Simulation summary

Mn3Fe3Si2P (P-62m, #189) by DFT-r2SCAN -> net magnetization 1.6 Bohr magnetons per atom
AuTaO4 (Pmma, #51) by DFT-r2SCAN -> mean atomic volume 14 Å³ per atom